Calculated properties

We ran PBEsol on HSE06 geometries on the point defect W_Si in silicon (Si) (charge -1, spin 1/2, about D2d symmetry, nucleus: Si with 3 Si at 2.35 to 2.36 Å and 1 W at 2.41 Å, 2.41 Å from the atom with the most spin, mean of 4 alike) (remark: the isotropic part lacks core polarization) and found that its ²⁹Si isotropic hyperfine coupling constant is 27.2 MHz and its ²⁹Si anisotropic HFCC A_aniso (A∥ = A_iso + 2A_aniso) is 0.33 MHz.